* lead metavanadate (No. 12): r2SCAN+U shear modulus of elasticity 21 GPa, Young's modulus (Y) 51 GPa